Calculated properties

r²SCAN+rVV10 run on adsorbate-free Ir (111) facet, surface Ir atom (bonded to 9 Ir, and to C and 2 Co of the adsorbate; level with the adsorbate-free surface's top heavy atom) beside reacted dicobalt hexacarbonyl tert-butylacetylene (split into C10H9Co2O4 (on Ir), 2 × CO (on Ir) and H (on Ir)), at a coverage of 0.63/nm² (remark: other products may be lower) finished: shortest Ir–Ir bond length = 2.66 angstrom, longest Ir-Ir bond distance = 2.80 angstrom, d(Ir–C_ads) = 2.09 angstrom, smallest r(Ir–Co) to the adsorbed species = 2.52 angstrom, length of the longest iridium–cobalt bond to the adsorbed species = 2.53 angstrom